Within r2SCAN meta-GGA, BeHfC [P63/mmc] is found to have a resistivity ρ at 300 K of 7.4 μΩ-cm.
Hf2B2C [R-3m] was studied in r2SCAN meta-GGA, where its resistivity ρ at 300 K equals 7.2 μΩ-cm.